Calculated properties

With LAK on r²SCAN geometries, we obtain for a Zn atom (bonded to 4 O; 3.62 Å from the defect) at an O vacancy (charge 0; the missing O was bonded to 2 Ga and 2 Zn; nearest metals Ga at 1.4 Å, Zn at 1.6 Å, Zn at 2.3 Å, Ga at 2.4 Å and Zn at 3.5 Å) in amorphous InGaZnO4 (remark: such values missed their lab check; a learned potential made the glass) a C_Q (e²qQ/h) of ⁶⁷Zn of 17.1 MHz.
With r²SCAN+rVV10, we obtain for a free-standing (112) film of 6 cation layers cut from anatase (I41/amd) TiO2 (with 1 × (3 O replaced by 2 N) on each face per 29 Å² cell) (remark: not checked against measurements; the k-mesh can miss a band edge) a bulk-referenced electron affinity (average of the two surfaces) of 4.56 eV.
With PBE0-D3(BJ)/SMD//B3LYP-D4, we obtain for Si-H bond cleavage in SiH2(GeH3)-H (SiGe cluster model) by aqueous HF2⁻ (with 3 extra explicit water molecules and 1 M etchant, via an associative route) (remark: this method missed its lab check) a complexation free energy at 25 °C (reactant complex minus separated reactants) of 29.5 kJ mol⁻¹, a ΔG_TS1 relative to the sum of the isolated reactants (Si–F bond making, T = 25 °C) of 63.7 kJ mol⁻¹, a Gibbs energy of the addition intermediate at 25 °C measured from the isolated reactants of 56.5 kJ mol⁻¹, a G(TS2) − G(separated reactants) for the Si–H bond-breaking and H-transfer step at 25 °C of 72.6 kJ mol⁻¹ and a ΔG(separated reactants → product complex) at 25 °C of -33.4 kJ mol⁻¹.
Calculations on a regular Si-O bond near the interface of HfO2/SiO2 on Si0.75Ge0.25(001) strained to Si (0.5 Å into the amorphous SiO2 from interface 1, the upper (001) face of Si0.75Ge0.25 against SiO2, total charge 0, reaction: Si-O + NH3 → Si-NH2 + H-O) with RPBE (remark: one path at one site in one model; the products have a lower arrangement; not checked against measurements) yield a relative energy of the final state (zero: separated neutral site and NH3 gas molecule) of 1.87 eV.